Calculated properties

CH$_{2}$CH$_{2}$I adsorbed on the W (110) facet by rev-vdW-DF2 (remark: some starts fell apart, so it may be short-lived) → net Bader charge on the adsorbate -0.56 e, work function change on adsorption (one adsorbate per 1.14 nm²) -0.85 eV, highest harmonic wavenumber of the adsorbate 3055 cm-1
amorphous phase of In-Ga-Zn-O with 2:1:1 cation stoichiometry, O atom (neighbours In at 2.05 Å (which has 5 O), In at 2.14 Å (6 O), In at 2.20 Å (6 O)), quenched structure 1, no defects, broadening of 1 eV, energy axis shifted so the ZnO peak matches experiment by r2SCAN with a full core hole (remark: such values missed their lab check; a learned potential made the glass) → onset of the O K-edge absorption (where the cross-section reaches 0.25 Mb) 531.28 eV, centroid of the O K-edge absorption (over 528 to 548 eV) 538.27 eV, peak energy of the O K-edge absorption (1st of 3 peaks) 533.2 eV, peak energy of the O K-edge absorption (2nd of 3 peaks) 540.2 eV, peak energy of the O K-edge absorption (3rd of 3 peaks) 545.5 eV